wurtzite ZnO (space group P63mc), S on O's site, charge +1, spin 1/2, about C1 symmetry, nucleus: Zn with 3 O at 1.93 to 1.94 Å and 1 S at 2.28 Å, 2.28 Å from the atom with the most spin, the lower in isotropic coupling's size of 2 such by r2SCAN on HSE06 geometries (remark: this charge is never the stable one; not fully relaxed; probably depends on the cell's size; sensitive to the k-mesh) -> zinc-67 nuclear quadrupole coupling constant (NQCC) 18.4 MHz, net spin within the atom's Voronoi cell 0.015 electrons